Simulation summary

h-BN, B vacancy (V_B), at the measured lattice, charge 0, spin 1/2, about C2v symmetry
functional: DD-PBE0 on HSE06 geometries
remark: may be spin-contaminated
integrated spin density summed over all B sites: 0.02 electrons
integrated spin density summed over all N sites: 0.98 electrons

GaN, B–Be complex (B_Ga–Be_i), charge +1, spin 1/2, about Cs symmetry
functional: PBEsol on HSE06 geometries
remark: this charge is never the stable one
integrated spin density summed over all B sites: 0.42 electrons
integrated spin density summed over all Be sites: 0.02 electrons
integrated spin density summed over all Ga sites: 0.21 electrons
integrated spin density summed over all N sites: 0.34 electrons

sinoite (Si2N2O), B–N complex (B_Si–N_O), charge 0, spin 1, about C1 symmetry
functional: hybrid DFT (HSE06)
integrated spin density summed over all B sites: -0.03 electrons
integrated spin density summed over all N sites: 1.98 electrons
integrated spin density summed over all O sites: 0.02 electrons
integrated spin density summed over all Si sites: 0.02 electrons

3C-SiC [F-43m], B on C's site next to N on C's site, 3C polytype, charge +1, spin 1/2, about Cs symmetry
functional: DD-PBE0 on HSE06 geometries
integrated spin density summed over all B sites: 0.30 electrons
integrated spin density summed over all C sites: 0.50 electrons
integrated spin density summed over all N sites: 0.00 electrons
integrated spin density summed over all Si sites: 0.20 electrons